formula; space group; case; method; result
aluminium nitride (AlN); P63mc; interstitial nitrogen at an a-type threading edge dislocation (TED), Burgers vector 1/3⟨11-20⟩, line along [0001], glide plane (1-100), core structure: 4 ring, one defect per 10.0 Å of line; r2SCAN; "distance of its best site from the core's centre (charge -1) 0.3 Å; excess Voronoi volume of its best site in the clean core (charge -1) 7.8 %"
Au; Fm-3m; interstitial Au at the 1/2⟨110⟩ 60° dislocation, Burgers vector 1/2⟨110⟩, line along ⟨110⟩, glide plane (111), one defect per 8.7 Å of line; PBEsol; "distance of its best site from the core's centre 3.5 Å; excess Voronoi volume of its best site in the clean core 1.7 %"